Computed values

1. BaSi3 (#139): r2SCAN meta-GGA formation energy -0.2 eV per atom
2. Ir4FeMn (#123): r2SCAN meta-GGA formation energy -0.2 eV per atom